Computed values

crystal	system	theory	remark	result
TiN(111), with a full layer of O in the places of the next N, and H on one O in three	tricarbonyl(trimethylenemethane)ruthenium adsorbed on a full inhibitor layer of 3-hexyne (bound by hexyne + H* → C6H11*; 3.1 per nm²), 1.62 nm² cell, gas at 10 Pa	transition-state theory on rev-vdW-DF2//r2SCAN+rVV10	not checked against measurements; with estimated vibrations	log10 θ_eq of the intact molecule at 250 °C, neglecting reactions -11.2
amorphous Si3N4 with 4.3 NH2 and 4.3 NH per nm²	reaction N-H* + Cu(hfac)2 → N-Cu(hfac)* + Hhfac (Cu(hfac)2 = bis(hexafluoroacetylacetonato)copper), 2.33 nm² cell, gas at 10 Pa	transition-state theory on r2SCAN+rVV10	not checked against measurements; a lower, reacted state exists; its edge-sharing tetrahedra may be unusually reactive; one patch of a glass that a learned potential made; the slab has a lower form; with estimated vibrations	Arrhenius-form activation energy for release of the gaseous product from the surface at 250 °C 0.83 eV; log10 of the prefactor of desorption of the gaseous product in s⁻¹ at 250 °C 17.9; log10 of the desorption rate constant of the gaseous product in s⁻¹ at 250 °C 9.9
model SiOCH: methylated a-SiO2, 2.8 Si-CH3 nm⁻², 1.4 OH nm⁻²	reaction O-H* + Si(OH)(OtBu)3 → O-Si(OH)(OtBu)2* + tBuOH (Si(OH)(OtBu)3 = tris(tert-butoxy)(hydroxy)silane) at a full inhibitor layer of (dimethylamino)trimethylsilane (bound by SiMe3(NMe2) + H* → SiC3H9* + C2H7N; 0.7 per nm²), 1.45 nm² supercell	r2SCAN+rVV10	not checked against measurements; one patch of a glass that a learned potential made; the slab may have a lower form	TS energy relative to separated reactants 1.11 eV; activation energy E_a referenced to the adsorbed state 2.05 eV; E_TS(inhibited) − E_TS(uninhibited), each at its best site 1.02 eV; E(adsorbed products) − E(separated reactants) -0.31 eV; ΔE, separated reactants → separated products 0.04 eV
bare W(110)	reaction MoCl5 → MoCl4* + Cl* at a full inhibitor layer of octylphosphonic acid (bound by OctPO3H2 → PC8H18O3* + ½ H2; 5.4 per nm²), 1.48 nm² cell	optB88-vdW//r2SCAN+rVV10	not checked against measurements; an inhibitor lifts off the surface, over an unknown barrier; from a constrained structure, not a true saddle; includes a rearrangement of the surface; the adsorbed precursor is ionized, so this holds only at about one per cell; the inhibitors move aside, over an unknown barrier; the top may be a constrained point on the way into the layer	activation energy E_a referenced to the adsorbed state 2.42 eV